Computed values

Compound  Symmetry  System  Theory  Calculated minimum direct band gap [eV]
W3S4Se2  -  sheet  DFT (PBEsol)  1.857
YPb₂TaO₆  #123  at 12 GPa  RPBE  1.473